First-principles data

Within r2SCAN meta-GGA, As$_{2}$O$_{8}$PbTi in C2/m ((010) plane strained biaxially by +4.5%) is found to have a strain energy E$_{s}$ of 15.38 meV/atom and a direction-averaged in-plane stress σ$_{ip}$ (positive for tension) of 4.001 GPa.

Within MEAM (force field), L12 FePt$_{3}$ (uniaxially strained by -0.8% along [111]) (remark: not the ground state) is found to have a strain energy E$_{s}$ of 0.699 meV/atom and a uniaxial normal stress (compression negative) of -1.975 GPa.

Within SevenNet-0+D3(BJ) (machine-learned potential), K2S3 in Cmc21 (+2.4% uniaxial strain along [100], other dimensions held) (remark: doubtful: it relaxed to a cell whose proportions differ from the given one's by over 8%) is found to have a strain energy E$_{s}$ of 1.300 meV/atom and a uniaxial normal stress (compression negative) of 0.648 GPa.

Within rSCAN, rock salt PbTe (+1.2% [110]/[001] shear strain) is found to have a strain energy E$_{s}$ of 0.243 meV/atom and a tangential stress of 0.188 GPa.

Within PET-OMat-S (machine-learned potential), Mg2Cu3Si-type Co$_{3}$GeMn$_{2}$ ((11$\bar{2}$0) plane strained biaxially by -1.5%) is found to have a strain energy E$_{s}$ of 3.482 meV/atom and a direction-averaged in-plane stress σ$_{ip}$ (positive for tension) of -3.095 GPa.

Within SevenNet-l3i5 (machine-learned potential), Ta2O5 in C2/m (+2.4% uniaxial strain along [100]) is found to have a strain energy E$_{s}$ of 1.164 meV/atom and a uniaxial normal stress (compression negative) of 0.887 GPa.

Ga$_{4}$V$_{5}$ in I4/mmm (+2.25% biaxial (001) strain at constant perpendicular cell length) was studied in MACE-MPA-0 (machine-learned potential), where its strain energy E$_{s}$ equals 11.54 meV/atom and its direction-averaged in-plane stress σ$_{ip}$ (positive for tension) equals 5.463 GPa.

C$_{8}$Si$_{5}$Ti$_{3}$ in P3m1 ((11$\bar{2}$0) plane strained biaxially by +2%) was studied in r2SCAN meta-GGA, where its strain energy E$_{s}$ equals 11.98 meV/atom and its direction-averaged in-plane stress σ$_{ip}$ (positive for tension) equals 8.401 GPa.

BaO$_{3}$Si in R$\bar{3}$m ((0001) plane strained biaxially by -0.75%) was studied in rigid-ion Morse (force field), where its strain energy E$_{s}$ equals 1.426 meV/atom and its direction-averaged in-plane stress σ$_{ip}$ (positive for tension) equals -2.515 GPa.

AgAu$_{2}$In$_{2}$Sn in R3m (-3.6% biaxial (0001) strain at constant perpendicular cell length) was studied in r2SCAN meta-GGA (remark: doubtful), where its strain energy E$_{s}$ equals 34.55 meV/atom.

GeSi$_{2}$ in P$\bar{3}$m1 (+2.4% biaxial (0001) strain at constant perpendicular cell length) was studied in DFT (PBEsol), where its strain energy E$_{s}$ equals 15.78 meV/atom and its direction-averaged in-plane stress σ$_{ip}$ (positive for tension) equals 4.784 GPa.

Within SevenNet-l3i5 (machine-learned potential), CsTe$_{5}$UZr in Pmma (+2.25% [001]/[010] shear strain) is found to have a strain energy E$_{s}$ of 0.237 meV/atom and a tangential stress of 0.093 GPa.